DFT results

| crystal | symmetry | case | functional | remark | result |
|---|---|---|---|---|---|
| orthorhombic ordered Sn0.5Ge0.1Si0.4 | Imm2 | - | DFT-LDA | - | formation energy per atom 0.11 eV/atom |
| MoPAs | Cmc21 | - | hybrid DFT (HSE06) | - | bulk modulus B_0 181 GPa |
| tetragonal In2Rh | I4/mcm | - | PET-MAD-S 1.6 (machine-learned potential) | doubtful | C44 27.91 GPa; Poisson's ratio from the Hill-averaged bulk and shear moduli 0.328; longitudinal acoustic velocity (polycrystalline average) 4.253 km/s; polycrystalline shear wave velocity 2.153 km/s; Debye temperature from elastic constants 260.1 K |
| rhombohedral Cd2MgO6W | R3 | on the lattice of MgZn2WO6 | DFT (r2SCAN) | - | computed lowest direct bandgap 3.447 eV |
| Sr3As2 | P-3m1 | - | B3PW91 | - | computed electronic band gap 1.54 eV |
| orthorhombic SnV5 | Cmmm | - | PET-MAD-S 1.6 (machine-learned potential) | - | isotropic shear modulus μ (Hill approximation) 66.20 GPa; Young's modulus (Voigt–Reuss–Hill average) 176.0 GPa; Poisson's ratio from the Hill-averaged bulk and shear moduli 0.330; longitudinal acoustic velocity (polycrystalline average) 6.048 km/s; polycrystalline shear wave velocity 3.050 km/s; Debye temperature from elastic constants 417.3 K |
| rhombohedral ordered Ga0.625Al0.375N | R3m | - | DFT (r2SCAN) | - | min. optical phonon freq. at Γ (imag. as negative) 65.95 cm⁻¹; lattice thermal conductivity at 300 K, averaged over x, y and z 116.3 W/mK; basal-plane (⊥ c) lattice thermal conductivity at T = 300 K 143.1 W/mK; κ_ph ∥ c at 300 K 62.64 W/mK; average lattice thermal conductivity of the isotopically pure crystal at 300 K 132.3 W/mK |
| Ti4CdAg | P4/mmm | - | MACE-MPA-0 (machine-learned potential) | without LO-TO splitting | highest phonon wavenumber at q = 0 (without LO–TO splitting) 273 cm⁻¹ |
| cubic CuHfInPd | F-43m | - | DFT (PBEsol) | without LO-TO splitting | highest phonon wavenumber at q = 0 (without LO–TO splitting) 163 cm⁻¹ |
| trigonal GeIKO6 | P312 | - | DFT (PBEsol) | - | conduction-band effective mass 0.62 m₀ |
| cubic Co4NiTi3 | Im-3m | - | DFT (PBEsol) | without LO-TO splitting | highest phonon wavenumber at q = 0 (without LO–TO splitting) 320 cm⁻¹ |
| tetragonal CuNbNiTa | P4mm | - | hybrid DFT (HSE06) | - | computed electronic band gap 0.00 eV |